Calculations on Y2AgGa2 [C2/m] with r2SCAN yield a closest Ga–Ga contact distance of 2.54 Å, a NN Ag–Ga separation of 2.59 Å and a NN Y–Ga separation of 3.05 Å.

With r2SCAN+rVV10, we obtain for CoGeOS [P21/m] a NN Ge–O separation of 2.02 Å and a NN Co–S separation of 2.24 Å.

Calculations on MgRhAu2 [P4/mmm] with r2SCAN yield a closest Au–Au contact distance of 2.83 Å and a NN Mg–Rh separation of 2.83 Å.

Calculations on Sn3PdY3Ge2 [No. 189] with r2SCAN yield a NN Pd–Sn separation of 2.81 Å, a NN Sn–Ge separation of 2.89 Å and a NN Y–Pd separation of 3.03 Å.

Calculations on CuMn5O12 [C2/m] with r2SCAN+U+rVV10 yield a NN Cu–O separation of 1.85 Å and a NN Mn–O separation of 1.89 Å.

With r2SCAN+rVV10, we obtain for C10H12Br2CuN4O2 [P-1] a NN C–H separation of 1.08 Å, a NN C–N separation of 1.32 Å, a NN C–O separation of 1.33 Å, a NN Cu–N separation of 2.01 Å and a NN Cu–Br separation of 2.43 Å.

Calculations on Rh2Y2La3 [No. 12] with r2SCAN yield a NN Y–Rh separation of 2.82 Å and a NN La–Rh separation of 2.91 Å.

With r2SCAN, we obtain for ULi2NaSe4 [No. 139] a NN U–Se separation of 2.64 Å, a NN Li–Se separation of 2.83 Å and a NN Na–Se separation of 2.84 Å.

Calculations on ZnAu2Ag2 [No. 36] with r2SCAN yield a NN Au–Zn separation of 2.60 Å, a NN Ag–Zn separation of 2.68 Å and a NN Ag–Au separation of 2.80 Å.

With r2SCAN, we obtain for Rh4Y3As4 [No. 71] a NN Rh–As separation of 2.51 Å and a NN Y–As separation of 2.90 Å.

With r2SCAN+rVV10, we obtain for C19H12Cl2N2O4 [No. 2] a NN H–O separation of 1.03 Å, a NN C–H separation of 1.08 Å, a NN O–N separation of 1.23 Å, a NN C–N separation of 1.29 Å, a NN C–O separation of 1.32 Å and a closest C–C contact distance of 1.38 Å.

With r2SCAN, we obtain for Np2NaF9 [No. 62] a NN Np–F separation of 2.25 Å and a NN Na–F separation of 2.39 Å.

With r2SCAN, we obtain for AlAuHf4C2 [No. 187] a NN Hf–C separation of 2.27 Å, a NN Hf–Au separation of 2.93 Å and a NN Hf–Al separation of 2.99 Å.

Calculations on In3Ta4Sc2C3 [No. 15] with r2SCAN yield a NN Ta–C separation of 2.15 Å, a NN Sc–C separation of 2.29 Å and a NN Sc–In separation of 3.03 Å.

With r2SCAN, we obtain for NaAg2CuCl6 [P1] a NN Cu–Cl separation of 2.27 Å, a NN Ag–Cl separation of 2.46 Å and a NN Na–Cl separation of 2.69 Å.

Calculations on Sr3Si8P14 [No. 14] with r2SCAN yield a closest P–P contact distance of 2.17 Å, a NN Si–P separation of 2.23 Å and a NN Sr–P separation of 3.02 Å.

With r2SCAN, we obtain for Mn3WV4 [No. 123] a NN V–Mn separation of 2.57 Å and a NN V–W separation of 2.63 Å.

With r2SCAN+U, we obtain for Ra2YUO6 [I4/m] a NN U–O separation of 2.16 Å, a NN Y–O separation of 2.26 Å and a NN Ra–O separation of 2.93 Å.

Calculations on BiIn4Te3 [I4/mmm] with r2SCAN+rVV10 yield a NN In–Te separation of 3.09 Å and a NN Bi–In separation of 3.10 Å.

With r2SCAN, we obtain for Sr2EuB2O6 [No. 12] a NN B–O separation of 1.37 Å, a NN Eu–O separation of 2.43 Å and a NN Sr–O separation of 2.59 Å.

With r2SCAN, we obtain for BeMo3TaB3 [No. 38] a closest B–B contact distance of 1.88 Å, a NN Be–B separation of 1.93 Å, a NN Mo–B separation of 2.34 Å and a NN Ta–B separation of 2.35 Å.

Calculations on Mo3Nb4Ti2 [No. 164] with r2SCAN yield a NN Ti–Mo separation of 2.69 Å, a NN Nb–Mo separation of 2.74 Å and a closest Nb–Nb contact distance of 2.74 Å.

Calculations on CoGe3 [No. 142] with r2SCAN yield a NN Co–Ge separation of 2.40 Å and a closest Ge–Ge contact distance of 2.48 Å.

Calculations on Cs2Sb4O11 [C2/m] with r2SCAN yield a NN Sb–O separation of 1.93 Å and a NN Cs–O separation of 3.01 Å.